First-principles data

We ran HSE06 on Pt3Al (Pm-3m) and found that its N(E) within ~0.2 eV of E_F is 0.511 states/eV per atom and its average Fermi velocity is 5.235 10⁵ m/s.
We ran LDA on LiVPt2 (P4/mmm) and found that its N(E) within ~0.2 eV of E_F is 0.681 states/eV per atom and its average Fermi velocity is 4.648 10⁵ m/s.
When Cd2AuZn3 (R-3m) (+2% biaxial strain in the (0001) plane, other dimensions held) is calculated with vdW-DF, the N(E) within ~0.2 eV of E_F is 0.252 states/eV per atom.
When Ni5Co2Sn (I4/mmm) is calculated with MS-B86bl, the N(E) within ~0.2 eV of E_F is 0.785 states/eV per atom, the spin polarization near the Fermi level is -45.37 % and the maximum local spin moment is 1.869 Bohr magnetons.
We ran r²SCAN+rVV10 on HfIrCu (Cmcm) and found that its N(E) within ~0.2 eV of E_F is 0.560 states/eV per atom.
We ran LDA on Co6BSiGe (P-6) (spins ferromagnetic) and found that its N(E) within ~0.2 eV of E_F is 1.133 states/eV per atom, its spin polarization near the Fermi level is -43.05 % and its maximum local spin moment is 0.856 Bohr magnetons.
When Y2Cu2Cd (Immm) is calculated with PBEsol, the N(E) within ~0.2 eV of E_F is 0.785 states/eV per atom.
When Mg2PtPd3 (Cmmm) (+1.5% biaxial strain in the (001) plane) is calculated with r2SCAN, the N(E) within ~0.2 eV of E_F is 0.392 states/eV per atom, the energy relative to the unstrained structure is 1.862 meV atom⁻¹ and the average in-plane normal stress (+ tensile, − compressive) is 1.378 GPa.
When YScAu2Cd2 (P4/mmm) (+1.5% biaxial strain in the (110) plane) is calculated with AM05, the N(E) within ~0.2 eV of E_F is 0.501 states/eV per atom.
We ran SCAN on fcc Ir (Fm-3m) and found that its N(E) within ~0.2 eV of E_F is 0.768 states/eV per atom and its average Fermi velocity is 9.015 10⁵ m/s.
We ran TM on cubic perovskite SrNbO3 (-0.8% biaxial strain in the (111) plane) and found that its N(E) within ~0.2 eV of E_F is 0.244 states/eV per atom, its energy relative to the unstrained structure is 1.475 meV atom⁻¹ and its average in-plane normal stress (+ tensile, − compressive) is -2.041 GPa.
We ran TM on SrAgAs (P-6m2) and found that its N(E) within ~0.2 eV of E_F is 0.190 states/eV per atom and its average Fermi velocity is 3.540 10⁵ m/s.